Calculated properties

formula; symmetry; method; refractive index in r2SCAN; birefringence in r2SCAN
AlHgF4; No. 12; r2SCAN, on the structure from HSE06, of the electrons alone, at long wavelengths; 1.551; 0.254
Mg7H12F2; No. 8; r2SCAN, on the structure from HSE06, of the electrons alone, at long wavelengths; 1.534; 0.193
NaMoO3F; Pc; r2SCAN, on the structure from HSE06, of the electrons alone, at long wavelengths; 1.781; 0.355
LaBr3Cl2O4; No. 12; r2SCAN, on the structure from r2SCAN, of the electrons alone, at long wavelengths; 2.025; 0.505
Rb2LiScB2O6; No. 164; r2SCAN, on the structure from HSE06, of the electrons alone, at long wavelengths; 1.757; 0.110
Nb2BiNaO7; No. 19; r2SCAN, on the structure from HSE06, of the electrons alone, at long wavelengths; 2.057; 0.290
BeKAs; No. 62; r2SCAN, on the structure from HSE06, of the electrons alone, at long wavelengths; 2.308; 0.580
MgHF; No. 12; r2SCAN, on the structure from HSE06, of the electrons alone, at long wavelengths; 1.425; 0.163